First-principles data

monoclinic C16H16FNO3 (space group P21) was studied in HSE06 hybrid DFT, where its theoretical least direct gap equals 3.46 eV and its theoretical band gap with spin-orbit coupling equals 3.44 eV.